## c-silicon, substitutional Pt paired with H at an interstitial site, in its lowest form at each charge
HSE results
P_min (q = 0), lowest principal value of the elastic dipole tensor Pij (P > 0 for expansion): -5.9 eV
second-largest principal component of the elastic dipole tensor for charge state 0 (positive if the defect expands the lattice): 3.5 eV
maximum eigenvalue of the elastic dipole tensor Pij for q = 0 (positive = expansive): 4.5 eV

## 3C-SiC in F-43m, interstitial Co, in the lowest form on its migration path
GGA-PBEsol results
remark: not checked against measurements
lowest principal value of the elastic dipole tensor for q = +1, EF = E_VBM (positive = expansive): 12.0 eV
median eigenvalue of Pij for q = +1 and EF = Ev (positive = lattice expansion): 12.0 eV
maximum principal elastic dipole, charge +1, EF − E_VBM = 0 (positive for expansion): 12.9 eV

## alpha-Al2O3 in R-3c, Ga on Al's site next to La on Al's site, in its lowest form at each charge
DD-r2SCAN results
remark: not checked against measurements
lowest principal value of the elastic dipole tensor for q = -2, EF = E_VBM (positive = expansive): 23.0 eV
median eigenvalue of Pij for q = -2 and EF = Ev (positive = lattice expansion): 66.7 eV
maximum principal elastic dipole, charge -2, EF − E_VBM = 0 (positive for expansion): 78.2 eV

## beta-gallium(III) oxide in C2/m, No. 12, Cl on the O site paired with Zn on the Ga site, in its lowest form at each charge
DD-r2SCAN results
remark: the supercell may bias an open shell's anisotropy; not checked against measurements
lowest principal value of the elastic dipole tensor for q = +1, EF = E_VBM (positive = expansive): 15.0 eV
median eigenvalue of Pij for q = +1 and EF = Ev (positive = lattice expansion): 15.8 eV
maximum principal elastic dipole, charge +1, EF − E_VBM = 0 (positive for expansion): 16.8 eV

## monoclinic zirconium dioxide in P21/c, No. 14, Ag at an interstitial site, in the lowest form on its migration path
r²SCAN results
remark: a rival form or path lies close; the supercell may bias an open shell's anisotropy; not checked against measurements
lowest principal value of the elastic dipole tensor for q = +2, EF = E_VBM (positive = expansive): 5.4 eV
median eigenvalue of Pij for q = +2 and EF = Ev (positive = lattice expansion): 16.3 eV
maximum principal elastic dipole, charge +2, EF − E_VBM = 0 (positive for expansion): 18.7 eV